Within r2SCAN meta-GGA, a Zn atom (bonded to 4 O; 3.03 Å from the defect) at interstitial H (charge -1; as a hydroxyl; nearest metals Zn at 2.3 Å, Zn at 2.4 Å, Ga at 3.0 Å, In at 3.0 Å and Zn at 3.0 Å) in amorphous InGaZnO4 of low density (5.53 g/cm³) (remark: not checked against measurements; a learned potential made the glass; metals trap two of the electrons, and in HSE06 such forms are almost never as stable as charge +1; includes a lasting rearrangement of the glass; without the cell's charged background, about 0.2 eV higher per unit of positive charge; with the core hole its sign may differ) is found to have an initial-state Zn 1s binding-energy shift (relative to its element's mean in the defect-free film) of 0.04 eV and an initial-state Zn 1s binding-energy shift (relative to the same atom without the defect) of -0.40 eV.